Within HSE06 hybrid DFT, O-site Br (1-fold site) in orthorhombic copper(II) selenate (CuSeO4) (No. 62) (1 in 32) is found to have a total spin moment per cell of 7 Bohr magnetons and a largest on-site spin moment of 0.784 Bohr magnetons.
Within r2SCAN meta-GGA, a slab model of the (001) surface of intermetallic WAl (about 11 Å thick, with Si for the outermost Al) is found to have a work function φ of 3.7 eV.
Within MS-PBEl, monoclinic intermetallic Mg2Pd5Ag4Au (No. 8) (remark: doubtful: it includes the strain energy of another functional's geometry) is found to have a ΔHf of -0.3 eV atom⁻¹.
the tetragonal intermetallic Mn2CoNi (100) surface (No. 119) (3.5 Å film) was studied in HSE06 hybrid DFT, where its magnetic moment per atom equals 2.8 μB per atom.
Within HSE06 hybrid DFT, orthorhombic Tb2B2C3 (No. 65) is found to have a magnetic moment per atom of 1.7 μB per atom.
2H-VS2 (P63/mmc) was studied in rev-vdW-DF2, where its density of electronic states g(E) within roughly 0.2 eV on either side of the Fermi level equals 0.561 states/eV per atom, its near-EF spin polarization equals -34.80 % and its largest on-site spin moment equals 0.702 Bohr magnetons.
orthorhombic intermetallic W2Ru5Co (No. 38) was studied in DFT (PBEsol), where its density of electronic states g(E) within roughly 0.4 eV on either side of the Fermi level equals 0.917 states/eV per atom.
The (110) surface of ScRh4 (I4/m) (4.3 Å film) was studied in DFT (PBEsol), where its work function φ equals 4.6 eV.
Within PET-MAD-S 1.6 (machine-learned potential), hexagonal InHf4C2As (No. 187) is found to have a B0 of 139 GPa.
Within optB86b-vdW, neutral Cu at an interstitial site in hexagonal ruthenium tribromide (RuBr3) (No. 193) (24-atom cell) is found to have a density of electronic states g(E) within roughly 0.4 eV on either side of the Fermi level of 0.660 states/eV per atom.
orthorhombic TaNb3S8 (tantalum niobium sulfide) (No. 71) was studied in DFT-LDA (remark: doubtful: it includes the strain energy of another functional's geometry), where its ΔHf equals -1.0 eV atom⁻¹.
Al-site Fe in 2H-silver aluminum oxide (1 in 8) was studied in r2SCAN meta-GGA, where its substitution energy E_sub equals 4.5 eV.
monoclinic La6NSe3S2 (No. 12) was studied in r2SCAN meta-GGA, where its V/N equals 26 Å3/atom.
the hexagonal Pd3Ti3Ge2Si (10-10) surface (No. 189) (17.0 Å film) was studied in HSEsol, where its work function φ equals 3.7 eV.
Within TM, the tetragonal intermetallic TaRuRhGa (100) surface (No. 119) (10.3 Å film) is found to have a work function φ of 4.7 eV.
Within HISS, an isolated sheet of Pt3VS2Se6 is found to have a conduction band minimum below the vacuum level of 4.9 eV.
Co2Pt2Ni3 (R3m) was studied in PBEsol+DMFT, where its highest long-lived on-site d-electron moment in the paramagnetic (PM) phase equals 1.488 Bohr magnetons, its largest instantaneous d-shell magnetic moment equals 1.869 Bohr magnetons and its quasiparticle mass enhancement equals 3.178.
In-site Si (site 2 of 2) in monoclinic In2GaAl3P6 (indium gallium aluminum phosphide) (No. 6) (1 in 4) was studied in HSE06 hybrid DFT, where its theoretical widest band gap in the vicinity of the Fermi level equals 1.627 eV and its theoretical HOMO-LUMO gap equals 0.000 eV.
B-site Ga in monoclinic Ba3Pt7B2 (barium platinum boride) (No. 12) (1 in 6) was studied in vdW-DF2 (remark: doubtful: it includes the strain energy of another functional's geometry), where its substitution energy E_sub equals 0.0 eV.
Within HSE06 hybrid DFT, Cd substituting for Au (6-fold site) in Ca2Au9Sn (C2/m) (1 in 27) (remark: doubtful: the cells may differ in a second way, such as a distortion that only some of them made, so their differences needn't come from the stated change) is found to have a substitution energy E_sub of 0.1 eV.
A neutral Se-on-S antisite defect (next to 2 Hf and 1 Ti) in a sheet of TiHf2S4Se2 (27-atom cell, from the pure elements) was studied in optPBE-vdW (remark: doubtful: it includes the strain energy of another functional's geometry), where its formation energy E_f equals 0.6 eV.
Within HSE06 hybrid DFT, a (110) slab of tetragonal Sr2Ca2In2N (strontium calcium indium nitride) (No. 141) (3.6 Å film) is found to have a theoretical bandgap of 0.0 eV.
CoPdNi2 (P4/mmm) was studied in r2SCAN+rVV10, where its density of electronic states g(E) within roughly 0.4 eV on either side of the Fermi level equals 1.004 states/eV per atom, its near-EF spin polarization equals -68.51 % and its largest on-site spin moment equals 2.061 Bohr magnetons.
Within DFT-LDA, Hg substituting for Au (14-fold site) in Mg2Au3Ag3 (Immm) (1 in 12) is found to have a density of electronic states g(E) within roughly 0.4 eV on either side of the Fermi level of 0.288 states/eV per atom.
Within HISS, the aragonite calcium carbonate (001) surface (No. 62) (11.9 Å film) is found to have a conduction band minimum below the vacuum level of 0.6 eV.
Within HSE06 hybrid DFT, tetragonal intermetallic Ti3Ag (No. 129) is found to have a density of electronic states g(E) within roughly 0.4 eV on either side of the Fermi level of 0.780 states/eV per atom.
hexagonal intermetallic LaZnSn (No. 194) was studied in DFT (PBEsol), where its density of electronic states g(E) within roughly 0.4 eV on either side of the Fermi level equals 0.260 states/eV per atom.
Within SG4, the tetragonal intermetallic Au2Zn2In (100) surface (No. 127) (3.9 Å film) is found to have a density of electronic states g(E) within roughly 0.2 eV on either side of the Fermi level of 0.351 states/eV per atom.
Within DFT (PBEsol), a neutral missing N atom in tetragonal ZnCa2NSb (No. 123) (30-atom cell, from the pure elements) is found to have a formation energy E_f of 1.1 eV.
orthorhombic intermetallic NiTi (No. 62) was studied in OFR2, where its density of electronic states g(E) within roughly 0.2 eV on either side of the Fermi level equals 0.872 states/eV per atom.
Cr substituting for Ru in RuAl6 (Cmcm) (1 in 4) was studied in r2SCAN+rVV10 (remark: doubtful), where its substitution energy E_sub equals 1.9 eV.
Within MEAM (force field), the (11-20) surface of FeCo4Ni2 (R3m) (3.7 Å film) is found to have a specific surface energy of 2.1 J/m2.